First-principles data

- P-4m2 AlInAs2(100) [zincblende (110)] on Cmce Ba2PdF6(100): r²SCAN+rVV10 work of separation (WoS) 1.30 J/m2, shortest distance across the interface 1.77 Å, interfacial dipole 1.49 eV
- InPO4(112) [Cmcm] with a Nb4AlC3(0001) [P63/mmc] overlayer: r²SCAN+rVV10 shortest distance across the interface 2.19 Å, interfacial dipole -0.682 eV
- Au2O3(110) [Fdd2] covered by Sr2Ta2O7(010) [Cmcm]: r²SCAN+rVV10 with HSE06 band edges valence band step from the substrate to the film -1.16 eV, conduction band step from the substrate to the film 0.699 eV
- Co(100) [Fm-3m]/ZnSe(100) [F-43m] interface: r²SCAN+rVV10 with HSE06 band edges (remark: this method failed a lab check: a barrier's change between two metals on one substrate) n-type SBH 1.42 eV, p-type SBH 0.926 eV [measured: Co on ZnSe: Schottky barrier for electrons = 1.72 eV]
- F-43m BeS(110) on Pnma SrZrO3(001): r²SCAN+rVV10 with HSE06 band edges valence band step from the substrate to the film 2.60 eV, conduction band step from the substrate to the film 1.37 eV
- CuGaS2(110) [I-42d] covered by NaLuS2(10-14) [R-3m]: r²SCAN+rVV10 with HSE06 band edges valence band step from the substrate to the film -1.24 eV, conduction band step from the substrate to the film -0.178 eV
- AlInAs2(100) [P-4m2] [zincblende (110)] with a Rh(111) [Fm-3m] overlayer, fit 4: r²SCAN+rVV10 shortest distance across the interface 2.32 Å, interfacial dipole 0.783 eV
- P6/mmm YCu5(11-21) on C2/m Al2O3(100): r²SCAN+rVV10 (remark: this method failed a lab check: work of separation) work of separation (WoS) 0.775 J/m2
- CaCd2As2(0001) [P-3m1] with a NdHg(110) [Pm-3m] overlayer: r²SCAN+rVV10 shortest distance across the interface 2.78 Å, interfacial dipole -0.480 eV
- HfSe2 on MoS2: r²SCAN+rVV10 with HSE06 band edges (remark: this method failed a lab check: barrier for holes) valence band step from the top layer to the bottom layer -0.364 eV
- CoNiSi4 (R-3m): r²SCAN+rVV10 DFT (r2SCAN+rVV10) work of adhesion to the copper (111) surface 2.95 J/m2, Cu(111) interface energy σ_int from r2SCAN+rVV10 0.64 J/m2, r2SCAN+rVV10 wetting ratio with Cu(111) 0.79
- junction between GaAs1−xPx (x = 0.25) and Al0.1875Ga0.8125As0.8125P0.1875 grown on GaAs(001): HSE06 with spin–orbit coupling conduction band step from the first layer to the second layer 0.0802 eV, valence band step from the second layer to the first layer 0.0976 eV, calculated band gap of the first layer 1.51 eV, calculated band gap of the second layer 1.68 eV
- Ti5Si3(10-11) [P63/mcm] with a TaB(111) [Cmcm] overlayer: r²SCAN+rVV10 work of separation (WoS) 4.59 J/m2, shortest distance across the interface 2.15 Å, contact potential difference 0.846 eV
- GaN/a-AlPrO3 interface: dielectric-dependent PBE0 (remark: a learned potential made the glass; 4f levels left out) calculated insulator band gap 5.97 eV
- CuGaS2(110) [I-42d] with a Cs2PtCl6(110) [Fm-3m] overlayer: r²SCAN+rVV10 work of separation (WoS) 0.319 J/m2, shortest distance across the interface 2.42 Å, interfacial dipole -0.285 eV
- KYS2(10-11) [R-3m] with a Cu(100) [Fm-3m] overlayer: r²SCAN+rVV10 shortest distance across the interface 2.30 Å, interfacial dipole 2.06 eV
- BiAlO3(11-20) [R3c] with a ScNiSb(110) [F-43m] overlayer: r²SCAN+rVV10 shortest distance across the interface 2.00 Å
- InP(110) [F-43m] with a RbErS2(10-14) [R-3m] overlayer: r²SCAN+rVV10 work of separation (WoS) 0.637 J/m2, shortest distance across the interface 2.62 Å, interfacial dipole -1.29 eV
- Ga(010) on Sc2O3(110) (bixbyite structure): r²SCAN+rVV10 with HSE06 band edges n-type SBH 2.15 eV
- ZrSe2/SiH vdW heterojunction: r²SCAN+rVV10 with HSE06 band edges (remark: this method failed a lab check: barrier for holes) valence band step from the top layer to the bottom layer 0.461 eV
- MoSe2(0001) [P63/mmc] with a TbZn(111) [Pm-3m] overlayer: r²SCAN+rVV10 (remark: this method failed a lab check: work of separation) work of separation (WoS) 1.12 J/m2
- ML MoSSe (Se side down) contacted by Os(10-10): r²SCAN+rVV10 unrelaxed work of separation W_sep 1.63 J/m2, sheet-to-surface distance 2.39 Å, contact work function 5.13 eV, sheet-induced vacuum level shift 0.134 eV
- CdTe(110) [F-43m] covered by Na2Se(110) [Fm-3m]: r²SCAN+rVV10 with HSE06 band edges valence band step from the substrate to the film -1.19 eV, conduction band step from the substrate to the film 0.469 eV
- Mg2PN3(100) [Cmc21] with a Xe(110) [Fm-3m] overlayer: r²SCAN+rVV10 work of separation (WoS) 0.161 J/m2, shortest distance across the interface 3.24 Å, interfacial dipole -0.355 eV